According to r2SCAN+rVV10, the etch step (*CH2)(*O)2SiF + HF(g) → (*CH2)(*O)SiF2 + *OH (HF breaking the Si-O back bond; CH2 in place of one of the site's O neighbours) on SiO2(101) surface in the α-cristobalite phase with a silanol number of 4.9 OH/nm² (single silanols) (periodic slab with a lateral area of 1.63 nm²) (remark: charges from the smooth valence density) has a total Bader charge of the atoms that came from the gas (at the transition state) of -0.12 e and a total Bader charge of the atoms that came from the gas (with the products adsorbed) of -0.17 e. According to r2SCAN+rVV10, the etch step HF(g) → F (on 1 Zr) + H (on 1 O) (HF splitting its H-F bond, starting over Zr and O) on fluorinated monoclinic ZrO2(-111), with 18.0 F per nm² (periodic slab with a lateral area of 1.33 nm²) (remark: a surface atom is also pulled from its site; the product has a lower form; the surface is metastable, as it has a lower form; charges from the smooth valence density) has a total Bader charge of the atoms that came from the gas (with the products adsorbed) of 0.08 e. According to r2SCAN+rVV10, the etch step *AlF3 + HF(g) → *AlF3-F + H (on 1 O) (HF splitting its H-F bond) on fluorinated α-Al2O3(0001), with 15.3 bridging F per nm² (periodic slab with a lateral area of 1.37 nm²) (remark: a surface atom is also pulled from its site; the reacting atom has left the lattice; charges from the smooth valence density) has a total Bader charge of the atoms that came from the gas (with the products adsorbed) of -0.16 e. At the r2SCAN+rVV10 level, the etch step (*N)2(*NH)Si(OCH3) + HF(g) → (*N)2SiF(OCH3)···*NH2 (HF adding across the Si-N back bond (to *NH)) on β-Si3N4(0001) slab capped with 6.0 NH2/nm² and 6.0 NH/nm² (periodic slab with a lateral area of 1.50 nm²) (remark: charges from the smooth valence density) shows a total Bader charge of the atoms that came from the gas (at the transition state) of -0.30 e and a total Bader charge of the atoms that came from the gas (with the products adsorbed) of -0.36 e. According to r2SCAN+rVV10, the reaction NH3 → NH2* + H* (dissociative adsorption) on unfunctionalized a-InGaZnO4 (periodic cell with a 1.16 nm² cross section) (remark: one patch of a glass that a learned potential made; charges from the smooth valence density) has a total Bader charge of the atoms that came from the gas (at the transition state) of 0.10 e and a total Bader charge of the atoms that came from the gas (with the products adsorbed) of 0.19 e. At the r2SCAN+rVV10 level, the etch step HF(g) → F (on 1 Ga) + H (on 1 O) (HF splitting its H-F bond, starting over Ga and O) on bare β-Ga2O3(010) slab (periodic slab with a lateral area of 1.37 nm²) (remark: the surface is metastable, as it has a lower form; charges from the smooth valence density) shows a total Bader charge of the atoms that came from the gas (with the products adsorbed) of -0.06 e.